Computed values

We ran r2SCAN+rVV10 on Cs₂Nb₃Cl₉ (C2/m, #12) and found that its density is 3.69 g/cm³, its decomposition energy ΔEd (compound minus competing phases) is -13 meV atom⁻¹ and its cohesive energy (E_coh) is 4.26 eV atom⁻¹. We ran r2SCAN+rVV10 on RbIr4Sb2 (Cmmm) and found that its computed electronic band gap is 0.00 eV. When Hf₂CoOs (Fm3̄m, #225) is calculated with r2SCAN meta-GGA, the density is 15.12 g/cm³, the decomposition energy ΔEd (compound minus competing phases) is -12 meV atom⁻¹, the cohesive energy (E_coh) is 7.00 eV atom⁻¹ and the density of states at the Fermi energy is 0.31 per eV per atom. We ran r2SCAN+rVV10 on Ca₅Ni₁₃Ga₂ (P3̄m1, #164) and found that its cell volume per atom is 16.8 Å^3/atom.